First-principles data

[M06-SX] ZnCuO2 [P4/mmm]: calculated VBM–CBM gap = 0.00 eV
[LDA] Y2Sc2AlN5 [C2/m]: calculated VBM–CBM gap = 0.17 eV
[r2SCAN+SOC] HfTaW2Si2 [Fmm2, no. 42]: calculated VBM–CBM gap = 0.00 eV
[r2SCAN0] La2AgAs2O [C2/m, no. 12]: calculated VBM–CBM gap = 1.17 eV
[vdW-DF] Rb2NbBr2I4 [C2/m, no. 12] (remark: doubtful: a missing or small moment may come from starting with too little spin, or none): calculated VBM–CBM gap = 0.00 eV
[HSE06] SrY3In2(110) surface [Pmc21, no. 26], thickness t = 9.3 Å: calculated VBM–CBM gap = 0.00 eV
[GW (G0W0 from r2SCAN)] SrCa5O6 [C2/m, no. 12]: calculated VBM–CBM gap = 5.79 eV
[HSE06] CsHSe [R3m, no. 160]: calculated VBM–CBM gap = 3.74 eV
[HISS+SOC] MgCd2STe2 [Cm, no. 8]: calculated VBM–CBM gap = 2.06 eV
[HSE06] Mg3Pd4Al2 [P-3m1], (0001) surface, 8.4 Å film: calculated VBM–CBM gap = 0.00 eV
[LDA] Ag2SiAs2 [I-42d], (110) surface, 9.6 Å film: calculated VBM–CBM gap = 0.95 eV
[HSEsol] BiAlO3, (100) surface slab, thickness: approx. 8 Å, indexing: ordered cell, substitution: Y for outermost Bi: calculated VBM–CBM gap = 3.80 eV